Calculated properties

A Hf interstitial in monoclinic HfO2 (charge -1, spin 1/2, about C1 symmetry, nucleus: O with 4 Hf at 2.10 to 2.26 Å, 3.26 Å from the atom with the most spin) was studied in HSE06 hybrid DFT, where its principal component of A(¹⁷O) with the smallest absolute value equals -15.4 MHz, its principal component of A(¹⁷O) with the second-largest magnitude equals -15.5 MHz, its largest-magnitude principal value of the ¹⁷O hyperfine tensor equals -29.1 MHz and its A_iso^core(¹⁷O) equals 3.02 MHz.
The complex formed by a substitutional Cl impurity at the O site and a H interstitial in alpha-Al2O3 [R-3c, #167] (charge +1, spin 1/2, about C1 symmetry, nucleus: O with 4 Al at 1.86 to 2.00 Å and 1 H at 2.04 Å, 2.04 Å from the atom with the most spin, mean of 2 alike) was studied in HSE06 hybrid DFT (remark: this charge is never the stable one), where its principal component of A(¹⁷O) with the smallest absolute value equals -31.0 MHz, its principal component of A(¹⁷O) with the second-largest magnitude equals -31.1 MHz, its largest-magnitude principal value of the ¹⁷O hyperfine tensor equals -61.8 MHz and its A_iso^core(¹⁷O) equals 7.65 MHz.
A substitutional Ga impurity at the Hf site in ordered Hf0.5Zr0.5O2 [Pc, #7] (polar orthorhombic phase, Hf and Zr in alternate (001) planes, charge -2, spin 1/2, about C1 symmetry, nucleus: O with 1 Hf at 2.01 Å, 1 Zr at 2.10 Å and 1 Ga at 2.12 Å, 2.12 Å from the atom with the most spin) was studied in HSE06 hybrid DFT (remark: this charge is never the stable one), where its principal component of A(¹⁷O) with the smallest absolute value equals -51.7 MHz, its principal component of A(¹⁷O) with the second-largest magnitude equals -52.0 MHz, its largest-magnitude principal value of the ¹⁷O hyperfine tensor equals -69.8 MHz and its A_iso^core(¹⁷O) equals 3.86 MHz.
The complex formed by a substitutional C impurity at the O site and a Cu interstitial in low quartz (SiO2) (charge +1, spin 1, about C1 symmetry, nucleus: O with 2 Si at 1.60 to 1.62 Å, 2.84 Å from the atom with the most spin) was studied in HSE06 hybrid DFT (remark: the ground state is unsure), where its principal component of A(¹⁷O) with the smallest absolute value equals -0.64 MHz, its principal component of A(¹⁷O) with the second-largest magnitude equals -1.35 MHz, its largest-magnitude principal value of the ¹⁷O hyperfine tensor equals -7.65 MHz and its A_iso^core(¹⁷O) equals 1.92 MHz.
A substitutional C impurity at the O site in m-ZrO2 (charge +2, spin 1, on the O site with 3 Zr at a mean 2.09 Å, about C1 symmetry, nucleus: O with 4 Zr at 2.15 to 2.28 Å, 2.67 Å from the atom with the most spin) was studied in HSE06 hybrid DFT (remark: this charge is never the stable one; the ground state is unsure), where its principal component of A(¹⁷O) with the smallest absolute value equals -3.88 MHz, its principal component of A(¹⁷O) with the second-largest magnitude equals -4.83 MHz, its largest-magnitude principal value of the ¹⁷O hyperfine tensor equals -11.7 MHz and its A_iso^core(¹⁷O) equals 1.98 MHz.
Cu on Zn's site next to N on O's site in wurtzite ZnO [P63mc] (charge 0, spin 1, about C1 symmetry, nucleus: O with 4 Zn at 1.98 to 1.99 Å, 3.75 Å from the atom with the most spin) was studied in HSE06 hybrid DFT, where its principal component of A(¹⁷O) with the smallest absolute value equals -1.14 MHz, its principal component of A(¹⁷O) with the second-largest magnitude equals -1.18 MHz, its largest-magnitude principal value of the ¹⁷O hyperfine tensor equals -9.57 MHz and its A_iso^core(¹⁷O) equals 2.25 MHz.
N on O's site in InGaZnO4 [P2/m] (Ga and Zn ordered in rows, charge 0, spin 1/2, on the O site with 2 Ga and 2 Zn at a mean 2.03 Å, about Cs symmetry, nucleus: O with 1 Ga at 1.95 Å and 3 In at 2.20 to 2.22 Å, 2.83 Å from the atom with the most spin, mean of 2 alike) was studied in HSE06 hybrid DFT, where its principal component of A(¹⁷O) with the smallest absolute value equals -2.40 MHz, its principal component of A(¹⁷O) with the second-largest magnitude equals -2.56 MHz, its largest-magnitude principal value of the ¹⁷O hyperfine tensor equals -14.8 MHz and its A_iso^core(¹⁷O) equals 3.14 MHz.
A substitutional Sc impurity at the In site in bixbyite In2O3 (charge +1, spin 1/2, on the In site with 6 O at a mean 2.19 Å, about C1 symmetry, nucleus: O with 1 Sc at 2.19 Å and 3 In at 2.21 to 2.52 Å, with the most spin) was studied in HSE06 hybrid DFT, where its principal component of A(¹⁷O) with the smallest absolute value equals 69.1 MHz, its principal component of A(¹⁷O) with the second-largest magnitude equals 70.2 MHz, its largest-magnitude principal value of the ¹⁷O hyperfine tensor equals -262 MHz and its A_iso^core(¹⁷O) equals 96.0 MHz.
Within HSE06 hybrid DFT, the complex formed by a substitutional Al impurity at the Ti site and a vacant O site in rutile (TiO2) (charge +2, spin 1/2, about C1 symmetry, nucleus: O with 3 Ti at 1.89 to 2.01 Å, 2.8 Å from the atom with the most spin, mean of 2 alike) is found to have a principal component of A(¹⁷O) with the smallest absolute value of -0.76 MHz, a principal component of A(¹⁷O) with the second-largest magnitude of -0.98 MHz, a largest-magnitude principal value of the ¹⁷O hyperfine tensor of -10.8 MHz and an A_iso^core(¹⁷O) of 2.59 MHz.
Interstitial O next to interstitial O in β-Ga2O3 [C2/m] (charge +1, spin 1/2, about C1 symmetry, nucleus: O with 3 Ga at 1.84 to 1.94 Å, 2.69 Å from the atom with the most spin) was studied in HSE06 hybrid DFT (remark: this charge is never the stable one), where its principal component of A(¹⁷O) with the smallest absolute value equals 0.05 MHz, its principal component of A(¹⁷O) with the second-largest magnitude equals 0.23 MHz, its largest-magnitude principal value of the ¹⁷O hyperfine tensor equals -8.37 MHz and its A_iso^core(¹⁷O) equals 2.04 MHz.